First-principles data

Calculations on Ge_Si–P_Si in 4H-silicon carbide (4H polytype, charge +1, on the Si site with 4 C at 1.89 to 1.90 Å and the Si site with 4 C at 1.88 to 1.89 Å, atom: Ge with 4 C at 1.95 to 1.99 Å, part of the defect) with HSE06 ΔSCF on r²SCAN geometries (remark: such values missed their lab check) yield a core-level Ge 2p binding-energy shift (relative to Ge on Si's site at charge 0) of 0.47 eV. With r²SCAN ΔSCF on HSE06 geometries, we obtain for a Ge atom (bonded to 1 O at 1.82 Å and 2 Ge at 2.44 to 2.47 Å; 2.0 Å from the defect's centre; 0.8 Å into the Ge from the interface) at interstitial H (charge -1; 1.0 Å into the amorphous GeO2 from the interface) in a stack of Ge(001)–GeO2 interface (remark: atoms' shifts narrowly missed their lab check; one small model of the interface; includes a wider rearrangement of the stack; atoms move off their sites; the H stays a proton, with its electrons on the stack's own atoms) a core-level Ge 2p binding-energy shift (relative to the mean line inside the Ge without the defect) of -0.82 eV. With r²SCAN ΔSCF, we obtain for Ge_La–Y_La in A-lanthanum oxide (charge +1, atom: Ge with 4 O at 1.76 to 1.81 Å, part of the defect) (remark: such values missed their lab check) a core-level Ge 2p binding-energy shift (relative to Ge on La's site at charge +1) of -0.06 eV, an initial-state part of the Ge 2p shift (relative to Ge on La's site at charge +1) of -0.07 eV and a final-state (screening) part of the Ge 2p shift (relative to Ge on La's site at charge +1) of 0.01 eV.